Simulation summary

adsorbate-free Cu(111), F atom (bonded to C; one of 3 alike) of intact adsorbed CF3I, adsorbed at a surface density of 1.14 × 10¹⁴ per cm² by r²SCAN on r²SCAN+rVV10 geometries (remark: a charge-transfer final state, so the main line may lie higher) → Bader charge of F (with the core hole, counting its charge) 0.03 e, adsorbate's gain of Bader electrons with the core hole (which overstates the charge transfer) 0.79
amorphous Al2O3 with 7.2 OH per nm², F atom (in F5W; bonded to W; accepting 2 H bonds from O; one of 4 alike) of the adsorbed product of the step O-H* + WF6 → O-WF5* + HF, coverage 0.90 per nm² by r²SCAN on r²SCAN+rVV10 geometries (remark: one small patch, and a learned potential made the glass; the surface is metastable, as it has a lower form; the product may have lower forms) → Bader charge of F (ground state) -0.67 e, Bader charge of F (with the core hole, counting its charge) 0.02 e, adsorbate's gain of Bader electrons with the core hole (which overstates the charge transfer) 0.15, range of the initial-state F 1s shifts over the like atoms (highest less lowest) 0.36 eV
bare monoclinic HfO2(001), F atom (bonded to W, and to Hf of the surface; F-W 1.96 Å, F-surface Hf 2.36 Å) of intact adsorbed WF6, coverage 0.95 per nm² by r²SCAN on r²SCAN+rVV10 geometries (remark: the surface is metastable, as it has a lower form; at best metastable, as a reacted form is lower; a bond of the surface opens) → Bader charge of F (ground state) -0.68 e, Bader charge of F (with the core hole, counting its charge) 0.01 e, adsorbate's gain of Bader electrons with the core hole (which overstates the charge transfer) 0.28
clean bixbyite In$_2$O$_3$(111) surface, F atom (bonded to C; one of 6 alike) of intact adsorbed hexafluoroacetylacetone (enol), adsorbed at a surface density of 0.56 × 10¹⁴ per cm² by r²SCAN on r²SCAN+rVV10 geometries → Bader charge of F (ground state) -0.66 e, Bader charge of F (with the core hole, counting its charge) 0.07 e, adsorbate's gain of Bader electrons with the core hole (which overstates the charge transfer) 0.14, range of the initial-state F 1s shifts over the like atoms (highest less lowest) 0.39 eV
quartz-type germanium(IV) oxide, complex formed by a F dopant on an O site and a missing Ge atom, charge -3, atom: F with 1 Ge at 1.72 Å, part of the defect by r2SCAN → Bader charge of F (ground state) -0.71 e
chlorine-passivated Si$_{0.5}$Ge$_{0.5}$(100)-2×1 surface (one Cl on each dimer atom), F atom (bonded to Si of the surface) of reacted NF3 (split into FN (on Ge and Si), F (on Si) and F (on Ge)), adsorbed at a surface density of 0.82 × 10¹⁴ per cm² by r²SCAN on r²SCAN+rVV10 geometries (remark: one random arrangement of the alloy; other products may be lower) → Bader charge of F (ground state) -0.88 e, Bader charge of F (with the core hole, counting its charge) -0.10 e, adsorbate's gain of Bader electrons with the core hole (which overstates the charge transfer) 0.22
CaF2 in Fm-3m, La on Ca's site next to Na on Ca's site, charge 0, atom: F with 1 La at 2.34 Å, 2 Ca at 2.35 Å and 1 Na at 2.51 Å, 2.3 Å from the defect by r2SCAN → Bader charge of F (ground state) -0.82 e, change in the Bader charge of F (from the perfect crystal) 0.03 e
added fluorine atom in amorphous Ta$_4$N, in one cell, at the highest saddle of the easiest endless path, with nearby atoms Ta 2.15, Ta 2.17, Ta 2.23, Ta 2.30 Å away by r2SCAN (remark: a learned potential made the glass) → Bader charge of F -0.87 e, rough partial volume of F 9.3 Å³, largest displacement of a host atom (one of Ta) 0.53 Å
NbN in P-6m2, F migration by the interstitial mechanism, at the highest saddle for diffusion along [001], F next to 3 N and 6 Nb by r2SCAN → Bader charge of F -0.84 e, Bader volume of F 6.8 Å³
H/Si(111) (1 ML, one H on each top Si), F atom (in C2H2F3O2; bonded to C; one of 3 alike) of reacted CF3COOH (turned into C2H2F3O2 (with H from the slab, on Si)), adsorbed at a surface density of 0.87 × 10¹⁴ per cm² by r²SCAN on r²SCAN+rVV10 geometries (remark: other products may be lower) → Bader charge of F (ground state) -0.67 e, Bader charge of F (with the core hole, counting its charge) 0.07 e, adsorbate's gain of Bader electrons with the core hole (which overstates the charge transfer) 0.09, range of the initial-state F 1s shifts over the like atoms (highest less lowest) 0.07 eV
4H-carborundum, complex formed by a S dopant on a C site and interstitial F, 4H polytype, charge -1, on the C site with 4 Si at 1.88 to 1.90 Å, atom: F with 3 Si at 1.88 to 1.93 Å, 5 C at 2.29 to 2.35 Å and 1 S at 2.32 Å, part of the defect by r2SCAN → Bader charge of F (ground state) -0.96 e
clean (0001) surface of β-Si$_3$N$_4$, F atom (in C2F3; bonded to C; F-C 1.37 Å; one of 2 alike) of reacted hexafluorobutadiene (split into C2F3 (on N and Si), C2F2 (on N and Si) and F (on Si)), adsorbed at a surface density of 0.67 × 10¹⁴ per cm² by r²SCAN on r²SCAN+rVV10 geometries (remark: the surface is metastable, as it has a lower form; other products may be lower) → Bader charge of F (ground state) -0.63 e, range of the initial-state F 1s shifts over the like atoms (highest less lowest) 0.05 eV
adsorbate-free Pd(111), F atom (bonded to 3 Pd of the surface) of the adsorbed product of the step WF6 → WF5* + F*, adsorbed at a surface density of 0.95 × 10¹⁴ per cm² by r²SCAN on r²SCAN+rVV10 geometries (remark: the product may have lower forms) → Bader charge of F (ground state) -0.62 e, Bader charge of F (with the core hole, counting its charge) -0.04 e, adsorbate's gain of Bader electrons with the core hole (which overstates the charge transfer) 0.47
bare hexagonal La$_2$O$_3$(0001) surface, F atom (bonded to 2 La of the surface) of reacted ClF3 (split into ClF (on La) and 2 × F (on La)), adsorbed at a surface density of 0.83 × 10¹⁴ per cm² by r²SCAN on r²SCAN+rVV10 geometries (remark: other products may be lower; a little less sure, as it converged slowly) → Bader charge of F (with the core hole, counting its charge) -0.03 e, adsorbate's gain of Bader electrons with the core hole (which overstates the charge transfer) 0.19
F/AlN(0001) at θ = 0.75 F per surface Al, surface F atom (bonded to Al, and to Zn of the adsorbate; 0.1 Å below the adsorbate-free surface's top heavy atom; one of 3 alike) beside reacted ZnEt2 (split into C2H5Zn (on F) and C2H5 (on Al)), adsorbed at a surface density of 1.00 × 10¹⁴ per cm² by r²SCAN on r²SCAN+rVV10 geometries (remark: the slab has an unscreened polarization field; other products may be lower) → Bader charge of F (ground state) -0.85 e, Bader charge of F (with the core hole, counting its charge) -0.05 e, range of the initial-state F 1s shifts over the like atoms (highest less lowest) 0.29 eV